Calculated properties

Task: estimate the rev-vdW-DF2 result for a neutral Te-on-Mo antisite in HfMoSe3Te [P3m1] (24-atom cell).
Answer: electronic density of states near the Fermi level (within about 0.4 eV) 0.586 states/eV per atom

Q: What does DFT (PBE) give for a titanium-for-vanadium substitution in VW [Cmmm] (Ti doping level: 25%)?
A: The electronic density of states near the Fermi level (within about 0.4 eV) is 1.049 states/eV per atom.

Task: estimate the DFT-LDA result for a germanium-for-antimony substitution in SbNbS₄ [P-6m2] (Ge doping level: 25%).
Answer: electronic density of states near the Fermi level (within about 0.4 eV) 0.596 states/eV per atom

Q: What does DFT (PBE) give for a neutral silicon vacancy (next to 4 Si) in disilicon carbide (Si₂C) [Imm2] (periodic cell with 30 atoms)?
A: The electronic density of states near the Fermi level (within about 0.4 eV) is 0.099 states/eV per atom.

Task: estimate the LDA (VWN) result for rock-salt InP [Fm-3m] (remark: doubtful).
Answer: electronic density of states near the Fermi level (within about 0.4 eV) 0.502 states/eV per atom

Q: What does r2SCAN meta-GGA give for a germanium-for-phosphorus substitution (site 3 of 6) in ordered Ta₀.₅Nb₀.₅P [Cm] (sublattice concentration 1/18)?
A: The electronic density of states near the Fermi level (within about 0.4 eV) is 0.266 states/eV per atom.

Q: What does r2SCAN meta-GGA give for a neutral titanium vacancy in TiTa₂NbC₄ [R3m] (periodic cell with 32 atoms)?
A: The electronic density of states near the Fermi level (within about 0.4 eV) is 0.283 states/eV per atom.

Task: estimate the DFT (PBE) result for a niobium-for-tungsten substitution in α-tungsten disilicide ((001)-oriented, in-plane biaxial strain of -2.4%, 1 of 9 sites doped).
Answer: electronic density of states near the Fermi level (within about 0.4 eV) 0.183 states/eV per atom

Task: estimate the r2SCAN+D3(BJ) result for Sn substituting for Si (site 1 of 2) in 6R-CaSi2 [R-3m] (1 in 16) (remark: doubtful).
Answer: electronic density of states near the Fermi level (within about 0.4 eV) 0.146 states/eV per atom

Task: estimate the DFT (PBEsol) result for Li₁₅ZnSi₈ [R3m].
Answer: electronic density of states near the Fermi level (within about 0.4 eV) 0.194 states/eV per atom

Q: What does DFT (PBE) give for a germanium-for-arsenic substitution in ordered Cu₂Sb₀.₅As₀.₅ [P4mm] (sublattice concentration 1/4)?
A: The electronic density of states near the Fermi level (within about 0.4 eV) is 0.316 states/eV per atom.

Task: estimate the DFT (PBEsol) result for a neutral barium interstitial in ordered BaGe₀.₅Si₀.₅ [Amm2] (periodic cell with 28 atoms).
Answer: electronic density of states near the Fermi level (within about 0.4 eV) 0.475 states/eV per atom

Q: What does DFT (PBE) give for a two-dimensional (2D) nanosheet of niobium diselenide (NbSe₂) (remark: doubtful)?
A: The electronic density of states near the Fermi level (within about 0.4 eV) is 0.710 states/eV per atom.

Q: What does DFT (PBEsol) give for N substituting for O (next to 2 Ta) in Ba2HfTaO6 [P4/mmm] (3.33% N)?
A: The electronic density of states near the Fermi level (within about 0.4 eV) is 0.164 states/eV per atom.

Task: estimate the DFT-LDA result for an antimony-for-selenium substitution (site 1 of 3) in TiMoSSe₃ [P3m1] (sublattice concentration 1/12).
Answer: electronic density of states near the Fermi level (within about 0.4 eV) 0.346 states/eV per atom

Q: What does DFT (PBE) give for a chlorine-for-sulfur substitution (site 3 of 3) in a sheet of Hf₃TaS₃Se₅ (Cl doping level: 16.7%)?
A: The electronic density of states near the Fermi level (within about 0.4 eV) is 0.306 states/eV per atom.